Computed values

Pca2₁ HfO$_{2}$:N (3.12% anion-site substitution, 1.56% of O sites vacant for charge compensation), (111) film, -2% biaxial, Hf$_{32}$O$_{61}$N$_{2}$ cell, coherent reversal (tetragonal pathway) | r²SCAN+rVV10 (remark: not checked against measurements; the tetragonal structure is distorted) | polarisation switching barrier 60.7 meV per formula unit | ΔE(reversed − initial), same dopant site occupancy 29.6 meV per formula unit | ferroelectric polarization P$_{s}$ along c, half of the total reversal 2P_s 52.6 μC/cm² | out-of-plane P$_{s}$ 31.4 μC/cm²
short-circuited Ag(001)/KNbO$_{3}$(001)/Ag(001) capacitor with a tetragonal P4mm film, 17 cation planes thick, ending in NbO2, fcc Ag strained to fit the film, started as one domain, polarity named as it started, at the interface that the polarization points toward | r²SCAN+rVV10 (remark: not checked against measurements; the film split into two opposed domains, so its polarization and field are only means) | distance between the film's outermost cation plane and the first electrode plane 2.71 Å | buckling Δz of the first electrode plane 0.00 Å | areal Bader charge density of the nearer half of the electrode 0.62 e/nm² | average Bader charge of the film's outermost O atoms -1.21 e | height of the film's outermost O atom relative to its last cation plane 0.23 Å
Te-substituted GaAlAs$_{2}$ (P-4m2, 3.12% of As atoms replaced, dopant density 6.8×10²⁰ cm⁻³), ordered alloy, neutral dopants in a periodic supercell, undoped r2SCAN lattice parameters, without SOC | HSE06 on r²SCAN geometries (remark: not checked against measurements) | electron–dopant scattering potential (rms matrix element × cell volume) for states 1.11 Å⁻¹ apart and 0.00 eV from the band edge 22 eV Å³
hexagonal La2O3 (P-3m1), Ge on La's site, net spin 1 μB at charge 0 and 0 μB at charge -1, in a metastable form at charge -1 | r2SCAN meta-GGA (remark: one charge is never the lowest (negative U); the host also self-traps holes; such barriers missed their lab check, and real ones can be far lower) | height of the crossing point above the initial-state minimum in the configuration coordinate diagram, hole capture at q = -1 0.15 eV | E$_{b}$ (Marcus), hole capture, q = -1 0.06 eV
LiNbO3-type LiTaO$_{3}$, point defect Co$_{\mathrm{Li}}$, using elemental reference phases for the atomic chemical potentials | HSE06 hybrid DFT (remark: not converged with the cell's size; an unsure finite-size correction; a hybrid suits this metal reservoir poorly; not checked against measurements) | E$_{form}$ at the VBM (q = +6) -5.83 eV
low-cristobalite SiO$_{2}$(101) (single-silanol coverage: 4.9 nm⁻²), band of the bend of OH bonded to Si (mixed with the Si-O stretch of OH bonded to Si; the 3rd highest in wavenumber of 4 such; one mode per cell) at the reacting site after the step O-H* + Si(nPr)(OMe)3 → O-Si(nPr)(OMe)2* + MeOH, lateral cell size 1.6 nm² | rev-vdW-DF2 (remark: not checked against measurements; the product may have lower forms) | integrated IR absorption intensity per cell, polarised along the surface normal 85 km/mol
2H-MoTe2 (P63/mmc) with F on 2.08% of the Te sites (5.4×10²⁰ cm⁻³), bulk layered crystal, periodic array of neutral dopants, at the undoped r2SCAN+rVV10 lattice, site symmetry m, no spin-orbit coupling | LAK on r²SCAN+rVV10 geometries (remark: not checked against measurements; another form is close in energy, and other methods may prefer it) | electron–dopant scattering potential (rms matrix element × cell volume) for states 0.59 Å⁻¹ apart and 0.02 eV from the band edge 9 eV Å³
gaseous Cr(C7H5N)2 (C7H5N has SMILES N#Cc1ccccc1), from the crystal with space group P21/c, 4 formula units per primitive cell | r²SCAN on an unrelaxed geometry taken from a crystal | energy of S = 1 above S = 0 124 kJ/mol | energy of S = 2 above S = 0 335 kJ/mol
surface-hydroxylated α-Al$_{2}$O$_{3}$(0001) with bridge-bonded OH at an areal density of 15.3 nm⁻², band of the Ru-C stretch of CH bonded to two C and Ru (mixed with the skeletal bend at CH bonded to two C and Ru; the lower in wavenumber of 2 such; one mode per cell) at the reacting site after the step Ru(chd)(CO)3 → Ru(chd)(CO)2* + CO (chd = 1,3-cyclohexadiene), lateral cell size 1.4 nm² | r²SCAN+rVV10 (remark: not checked against measurements; the product may have lower forms) | integrated IR absorption intensity per cell, polarised along the surface normal 0.1 km/mol
In-Ga-O in the amorphous phase (In:Ga at. ratio 1:5), Ga atom (bonded to 5 O; 2.47 Å from the defect) at interstitial H (charge -1; as a hydroxyl; nearest metals Ga at 2.4 Å, Ga at 2.5 Å, Ga at 2.5 Å, Ga at 2.7 Å and Ga at 2.8 Å) | LAK on r²SCAN geometries (remark: such values missed their lab check; a learned potential made the glass; metals trap two of the electrons, and in HSE06 such forms are almost never as stable as charge +1) | ⁷¹Ga quadrupole coupling constant (C_Q) 10.3 MHz
the reaction SiHCl3* → SiHCl2* + Cl* on Si-terminated NbSi2(10-12) precovered with 9.1 Cl per nm², 1.53 nm² cell | harmonic transition-state theory on rev-vdW-DF2 (remark: this method missed its lab check on clean surfaces' barriers; the layer has a lower arrangement that the search missed; the surface itself rearranges; counts from the reactant's rearranged layer; the top may be too high, as its layer is in a higher form than the reactant's; the search may have missed a lower arrangement of the layer; may include a further rebuilding of the surface) | decadic logarithm of the reactive sticking coefficient at 300 °C in the absence of blocking by the layer -20.9
heavily beryllium-doped SiGe (F-43m, 1.5×10²¹ dopant atoms/cm³ on 6.25% of the silicon sites), ordered alloy phase, neutral dopant superlattice, r2SCAN cell parameters of the undoped host, -43m symmetry at the dopant | r2SCAN meta-GGA (remark: not checked against measurements) | average distance from Be to its nearest neighbors 2.270 Å | distance of Be from the ideal lattice position 0.00 Å | mean bond distance between the atom to be replaced and its first neighbours in the perfect host crystal 2.402 Å
amorphous 3:1:1 indium-gallium-zinc oxide, O atom (bonded to 2 In and 1 Zn; 3.55 Å from the defect) at interstitial H (charge +1; as a hydroxyl; nearest metals Ga at 2.4 Å, Zn at 2.4 Å, Zn at 2.7 Å, In at 3.0 Å and In at 3.2 Å) | LAK on r²SCAN geometries (remark: such values missed their lab check; a learned potential made the glass; the sign means little, as η is near 1) | C_Q (e²qQ/h) of ¹⁷O 4.14 MHz
WZ Al$_{0.67}$Sc$_{0.33}$N(0001) between (0001)-oriented ruthenium plates with no voltage across them, 8 cation planes thick, ordered alloy with zigzag chains of the rarer cation, hcp Ru strained to fit the film, abrupt single-domain model, with 1/3 N removed for each outermost cation at its top interface, polarized toward the top interface | PBEsol with a finer k-mesh on r²SCAN+rVV10 geometries (remark: not checked against measurements; includes any change in the interface's reconstruction) | energy change from the stoichiometric interface (relative to N2 at 0 K, uncorrected) 2.57 eV per N removed
outward diffusion of S at the Si-terminated hexagonal MoSi$_{2}$(10$\bar{1}$1) surface, S coverage 1.4 nm⁻², lowest-energy subsurface site (depth ≤ 2.15 Å) → lowest-energy adsorption site | RPBE + harmonic transition-state theory on rescaled rev-vdW-DF2 geometries and vibrations (remark: not checked against measurements; a host atom moved far off its site; metastable, as a structure with a displaced host atom lies over 1 eV lower; a lower minimum on the inner side makes the barrier from there higher; the saddle leads to a state with a displaced host atom) | log₁₀[k(200 °C)/s⁻¹] 12.4 | log₁₀[k(300 °C)/s⁻¹] 12.4 | log₁₀[k(400 °C)/s⁻¹] 12.5
Al(CH$_{3}$CH(CH$_{2}$)CH$_{3}$)2Cl(a) → Al(CH$_{3}$CH(CH$_{2}$)CH$_{3}$)2(a) + Cl(a) on Al-terminated D0_23-type ZrAl$_{3}$(110) | harmonic transition-state theory on r²SCAN+rVV10//rev-vdW-DF2 (remark: the same calculation in rev-vdW-DF2 missed its lab check on barriers) | log10(k$_{1}$/s⁻¹), forward step, T = 200 °C 11.2 | log10(k$_{1}$/s⁻¹), forward step, T = 300 °C 11.5 | log10(k$_{1}$/s⁻¹), forward step, T = 400 °C 11.7 | base-10 logarithm of the per-site reverse rate constant in s⁻¹ at 300 °C and unit coverages 10.2 | log10 γ at 300 °C, γ = reaction probability per gas-surface collision 0.0
an As dangling bond (backed by one Al, one Ga and one In) near the interface of Al2O3 on As-terminated In0.5Ga0.5As(001), 1.1 Å into the In0.5Ga0.5As from interface 1, the upper As-terminated (001) face of In0.5Ga0.5As against Al2O3, total charge 0, reaction: among the atoms of As• + NH3, a step that breaks As-As and N-H and forms As-H and As-N | HSE06 hybrid DFT (remark: one path at one site in one model; an end point may not be fully relaxed; not checked against measurements) | reaction energy, ΔE 0.74 eV
m-ZrO$_{2}$, point defect S$_{\mathrm{O}}$, charge +3, spin 1/2, on the O site with 3 Zr at a mean 2.09 Å, about C1 symmetry, nucleus: O with 3 Zr at 2.11 to 2.27 Å and 1 S at 2.20 Å, 2.2 Å from the atom with the most spin | r²SCAN on HSE06 geometries (remark: this charge is never the stable one; in a test radical the isotropic part was over 25% off the all-electron value) | ¹⁷O isotropic hyperfine coupling constant -31.9 MHz | electron–nuclear dipolar coupling constant T for ¹⁷O (A∥ = A$_{iso}$ + 2T) -21.0 MHz
interstitial O near the interface of SiO2 on GaN(1-100), 5.4 Å into the GaN from interface 1, bonded to 4 Ga at charge +2, bonded to 1 Ga + 1 N at charge 0 | r2SCAN meta-GGA (remark: one site in one model; shallow levels aren't counted; includes a wider rearrangement of the stack; the defect moves or rebonds away from this site) | stable charge state at the VBM of GaN 2 e | stable charge state at the CBM of GaN 0.00 e
TiSi$_{2}$ (Cmcm), vacancy-mediated In diffusion, Si-site substitution plus Si vacancy, a < c < b cell convention, element-rich limits at the elemental phases or spontaneous vacancy onset, ignoring other compounds | RPBE on r²SCAN geometries (remark: the same calculation in r2SCAN missed its lab check; diffusion in real samples may be far faster) | activation energy for diffusion including vacancy formation in the titanium-rich limit 0.57 eV | activation energy for diffusion including vacancy formation in the silicon-rich limit 1.26 eV
bare monoclinic HfO2(-111), surface Hf atom (bonded to 6 O, and to Cl of the adsorbate; 1.4 Å below the adsorbate-free surface's top heavy atom; Hf-O 2.07 to 2.13 Å, Hf-adsorbate Cl 2.93 Å; one of 2 alike) beside the adsorbed product of the step SiCl3* → SiCl2* + Cl* (earlier: Si2Cl6 dissociates at its bond to SiCl3; SiCl3 = trichlorosilyl), coverage 0.76 per nm² | r²SCAN ΔSCF on r²SCAN+rVV10 geometries (remark: its lab check passed, but had no case like this; its calibration, in a metal, may not carry over; the product may have lower forms; less sure for a transition metal in a compound) | Hf 4f7/2 binding energy (referenced to the vacuum level of the adsorbate-free surface, calibrated to one measured line) 21.66 eV
gaseous NMe2⁺, singlet, rearranged, cation of: dimethylaminyl radical | ωB97X-D3(BJ) | E$_{ZPE}$ 2.267 eV
CuAu-type In$_{0.5}$Ga$_{0.5}$As, point defect Cu$_{\mathrm{Ga}}$, μ$_{tot}$(q = -1) = 1 μB, μ$_{tot}$(q = -2) = 0 μB | HISS + one-dimensional multiphonon theory with HSE06 coupling (remark: other routes probably dominate; such values missed their lab check badly, and real capture can be far faster) | direct multiphonon electron capture cross-section at 300 K, charge state -1 2e-22 cm²
subsurface interstitial N under the ferromagnetic Co(0001) surface, the most weakly bound atom of an adsorbed layer of 10.5 N atoms/nm² (5 per cell), with the others left on the surface, most stable site 2.15 to 4.3 Å deep | r²SCAN+rVV10 on rescaled rev-vdW-DF2 geometries (remark: the same calculation in rev-vdW-DF2 missed its lab check on pure metals) | energy difference ΔE with respect to N at the surface adsorption site -0.12 eV
Mo(C$_{6}$H$_{6}$)(CO)$_{3}$ adsorbed on Mo(110) already carrying 11.4 H adatoms per square nanometre, simulation cell of 1.75 nm² in the surface plane | rev-vdW-DF2 (remark: this method missed its lab check on clean surfaces) | surface binding energy of the adsorbate, E$_{b}$ (negative if bound) -4.53 eV
gaseous Nb(SiHCl2)I4 | ωB97X-D3(BJ) | dipole moment μ 0.92 D
wurtzite AlN, (Zr$_{\mathrm{Al}}$ + Zr$_{\mathrm{Al}}$) complex, most stable configuration of each charge state | HSE06 hybrid DFT (remark: not checked against measurements) | ΔE^f (q = +1, E$_{F}$ = E$_{v}$, hydrostatic, ΔV/V$_{0}$ = -1.5%) 367 meV | ΔE^f (q = +1, E$_{F}$ = E$_{v}$, hydrostatic, ΔV/V$_{0}$ = +1.5%) -354 meV | formation energy at -2% (001) biaxial strain relative to the unstrained crystal, charge state +1, Fermi level at the valence band maximum 610 meV | formation energy at +2% (001) biaxial strain relative to the unstrained crystal, charge state +1, Fermi level at the valence band maximum -666 meV | formation energy at -1% strain under [100] uniaxial stress relative to the unstrained crystal, charge state +1, energetically most favourable orientation, Fermi level at the valence band maximum 78 meV | formation energy at +1% strain under [100] uniaxial stress relative to the unstrained crystal, charge state +1, energetically most favourable orientation, Fermi level at the valence band maximum -129 meV
gaseous hfac, name: the neutral radical of the hexafluoroacetylacetonato ligand | binary-encounter-Bethe (BEB) theory on G0W0 levels//ωB97X-D3(BJ) (remark: not checked against measurements) | total electron-impact ionization cross section at 12 eV 0.0351 Å² | total electron-impact ionization cross section at 15 eV 0.462 Å² | total electron-impact ionization cross section at 20 eV 2.46 Å² | total electron-impact ionization cross section at 30 eV 7.64 Å² | total electron-impact ionization cross section at 50 eV 13.7 Å² | total electron-impact ionization cross section at 70 eV 16.2 Å²
Si/Ti-terminated TiSi(210) with one Ti atom 0.4 Å below the surface replaced by As, axes labelled so that b < c < a | RPBE on rescaled rev-vdW-DF2 geometries (remark: the same calculation in rev-vdW-DF2 missed its lab check on pure metals) | substitution energy E$_{sub}$ with AsH$_{3}$ gas minus 3/2 H$_{2}$ as the As reservoir and solid Ti as the Ti reservoir 1.54 eV | energy change on moving the impurity to this site from an equivalent site 5.1 Å below the surface -1.92 eV
H-terminated Si(110) (one H per surface Si atom), etch step (*Si)(*SiH)2Si• + CCl4(g) → (*Si)(*SiH)2SiCl + CCl3(g) (the dangling bond taking Cl from CCl4), periodic slab with a lateral area of 1.25 nm² | r²SCAN+rVV10 (remark: its k-points omit Γ, so the gap may be too wide) | slab HOMO energy vs. vacuum before the reaction step -5.07 eV | slab LUMO energy vs. vacuum before the reaction step -3.87 eV | top of the slab's occupied states relative to vacuum at the end of the step, with any evolved gas removed -5.47 eV | lowest unoccupied orbital energy ε$_{LUMO}$ of the slab relative to E$_{vac}$ (post-step, any volatile product removed) -3.39 eV
monoclinic ZrO2(010) between TiN(001) electrodes, N atom (bonded to 5 Ti at 2.03 to 2.20 Å; 2.9 Å from the defect's centre; in the electrode's outer plane) at O on N's site (in the electrode's outer plane) in a stack | PBEsol ΔSCF on r²SCAN geometries (remark: atoms' shifts narrowly missed their lab check; one small model of the interface; the stack has a lower, rebuilt form; the stack's own moments are left out) | N 1s core-electron binding energy (CEBE) from the Fermi level, with one-line calibration to experiment 396.79 eV | E$_{B}$(N 1s) − mean E$_{B}$(N 1s, defect-free electrode interior) -0.47 eV | initial-state N 1s CLS vs. the mean electrode-interior line without the defect -0.42 eV | screening contribution to the N 1s binding-energy shift, referenced to the average inside the electrode of the defect-free stack -0.05 eV
In-Ga-O in the amorphous phase (In:Ga at. ratio 1:2), O atom (bonded to 1 In and 2 Ga; 2.81 Å from the defect) at an O vacancy with one H 2.3 Å away (charge -1; as H on metal; the missing O was bonded to 1 In and 3 Ga; the metals nearest to the vacant site are Ga at 1.6 Å, Ga at 1.7 Å, Ga at 2.3 Å, In at 2.7 Å and Ga at 3.3 Å) | r2SCAN meta-GGA (remark: such values missed their lab check; a learned potential made the glass; metals trap two of the electrons, and in HSE06 such forms are almost never as stable as charge +1) | C_Q (e²qQ/h) of ¹⁷O 5.67 MHz | quadrupole asymmetry parameter η 0.47